First-principles data

## S segregated at the Σ7 (321)[-111] symmetric tilt grain boundary in fcc Rh, 1 solute atom per 0.81 nm²
RPBE results
remark: the same calculation in r2SCAN missed its lab check
segregation energy at the most stable site, relative to a substitutional site in bulk Rh (negative = favorable segregation): -1.42 eV